Simulation summary

crystal; symmetry; functional; energy relative to the Pmc21 structure [meV/atom]
Cd2SeTe; R3m; bond-order (force field); 12.50
MgZnO2; R-3m; revPBE+D3(BJ)+U; -56.06